DFT results

Calculations on the (110) surface of CuBS2 (space group I-42d) (5.3 Å film) with revTPSS yield an E_vac − E_VBM of 5.60 eV.
Calculations on the (111) facet of cuprite-type Ag2O (11.1 Å slab) with MACE-MPA-0 (machine-learned potential) yield a surface energy γ of 0.50 J/m^2.
With PET-OMat-S+D3(BJ) (machine-learned potential), we obtain for TaP2 (space group C2/m, No. 12) an E_form of -0.71 eV/atom.
With DFT (r2SCAN), we obtain for ordered Hf0.25Ti0.75Si (space group Pm, No. 6) an electronic DOS in a window of about ±0.4 eV centered on the Fermi energy of 0.340 states/eV per atom.